DFT results

We ran r2SCAN+rVV10 on monoclinic Mg4GeSe6 [No. 9] and found that its nearest neighbours (Ge–Se) is 2.31 Å and its nearest neighbours (Mg–Se) is 2.58 Å.